Al7P3As3Sb in Imm2, orthorhombic
functional: DFT-HSE06
calculated smallest direct gap: 1.605 eV